Computed values

With r2SCAN+rVV10, we obtain for one CO2 molecule on free-standing monolayer 1H-MoS2 with a hole of one ring (three Mo and three S columns) (chemisorbed) (remark: one such state, which may not be the lowest) a maximum C-O bond length of the molecule of 1.369 Å, a maximum atomic displacement Δr_max within the membrane of 0.19 Å and a net spin magnetic moment μs of 0.00 μ_B.